Calculated properties

formula	symmetry	theory	remark	result
TiMoRu2	P4/mmm	PET-MAD-S 1.6 (machine-learned potential)	-	bulk modulus 193 GPa
CuTcF<sub>6</sub>	R-3, No. 148	DFT (r2SCAN)	doubtful: the average over energy may be far from the value at the Fermi level itself, and can even change the other way	density of states within about 0.2 eV of the Fermi level 1.492 states/eV per atom
FeMoSc	Imma, No. 74	DFT (r2SCAN)	doubtful: it includes the strain energy of another functional's geometry	energy of formation 0.05 eV/atom
LiSiNO	Pmmn	DFT-PBEsol	-	bulk modulus 174 GPa